We ran PBEsol on Mg<sub>2</sub>SiGeO<sub>6</sub> in Amm2, No. 38 (superlattice period 2 + 2) and found that its E<sub>form</sub> is -2.4 eV/atom.

We ran SCAN+rVV10 on ordered Sn<sub>0.5</sub>Ge<sub>0.5</sub>O<sub>2</sub> in I-4m2, No. 119 (remark: doubtful: it includes the strain energy of another functional's geometry) and found that its E<sub>form</sub> is -1.8 eV/atom.